Simulation summary

r2SCAN meta-GGA gives RbAcCuO3 [C2/m] a net magnetic moment μ of 0.00 Bohr magnetons per atom.